Formula & Symmetry & System & Functional & Result \\
\hline
WMo$_2$Si$_6$ & #21 & - & HSE06 hybrid DFT & computed energy gap 0.41 eV \\
TaNbRu$_6$ & #123 & +2.4% [001]/[110] shear strain & PET-OMAD-S (machine-learned potential) & E(ε) − E(0) 4.174 meV/atom; shearing stress 3.891 GPa \\
MgZn5Se6 & Cm & - & MACE-MPA-0 (machine-learned potential) & formation energy from the elements -0.81 eV per atom \\
Pb$_4$S$_2$SeTe & #6 & - & DFT-LDA & V/N 27.4 Å3/atom \\